Calculated properties

GW (G₀W₀@HSE06) gives orthorhombic ordered Hg$_{0.75}$Cd$_{0.25}$Te [Pmn2$_{1}$] a computed direct band gap of 0.44 eV, a Z(VBM) of 0.73 and a Z$_{CBM}$ of 0.75. Measurements on H3 Na1 O6 Se2 (P21/c) find an optical gap of 4.95 eV (α, single crystal, 293 K, optical absorption edge) and an optical gap of 4.9 eV (single crystal, 298 K, approximate value, optical absorption edge). HSE06 gives monoclinic H3 Na1 O6 Se2 [P2$_{1}$/c] a computed direct band gap of 5.96 eV and a computed E$_{g}$ (with SOC) of 5.81 eV. HSE06 gives triclinic Fe2 O11 V3 Zn1 [P$\bar{1}$] a computed direct band gap of 1.12 eV. r2SCAN predicts that orthorhombic Mn1 S3 Tl1 V1 [Cmcm] has a computed direct band gap of 0.35 eV and a computed E$_{g}$ (with SOC) of 0.32 eV. HSE06 gives Tl2Mn2ZrSe4 [C2/m] a computed direct band gap of 0.30 eV. HSE06 gives orthorhombic Bi2 O9 Pb1 Ta2 [Cmcm] a computed direct band gap of 3.74 eV, a computed E$_{g}$ (with SOC) of 3.03 eV and a computed min. direct gap (incl. SOC) of 3.62 eV. HSE06 predicts that Ba4InIr3O12 [C2/m] has a computed direct band gap of 0.92 eV. r2SCAN+rVV10 predicts that RaZnS2 [Cmcm] has a computed direct band gap of 2.41 eV and a computed E$_{g}$ (with SOC) of 2.29 eV.